Calculated properties

- NbIr [Pmma], (001) surface: r²SCAN work function φ 4.32 eV
- TlFe₂Sc₆ [Immm]: r²SCAN average volume per atom 21.0 Å³/atom
- Ga₁₅RuGe₄Sb₈Te₄ [Cm], (110) slab: r2SCAN+rVV10 surface energy γ 0.75 J m⁻²
- SnHgAg₂TeSe₃ [Cm]: r²SCAN net magnetic moment μ 0.00 μB per atom
- Rh₁₄Sr₅B₁₀ [Fmmm], (115) slab: r²SCAN surface energy γ 1.61 J m⁻²
- In₇NiSi₄F₂₄ [P-42m]: PBE0 calculated Eg (direct) 2.64 eV, calculated density 3.52 g/cm³, energy relative to the most stable decomposition products 58 meV/atom
- LaRh3Si2 [Imma]: r²SCAN current spin polarization P (majority minus minority) 0.00 %, lowest intraband plasma frequency over all polarization directions 2.03 eV, largest principal value of the plasma frequency tensor 3.34 eV, resistivity–MFP product 39.9 10⁻¹⁶ Ω m², (ρλ)_min (best transport axis) 27.6 10⁻¹⁶ Ω m², product of bulk resistivity and mean free path along the least favourable axis 59.7 10⁻¹⁶ Ω m²
- NiMo₂B₂ [Immm], (112) slab: BEEF-vdW, on RPBE's structures H adsorption energy (BEEF-vdW) -0.64 eV, E_ads of CO (BEEF-vdW) -1.66 eV, ΔΔE_ads(H − CO) from DFT with BEEF-vdW 1.02 eV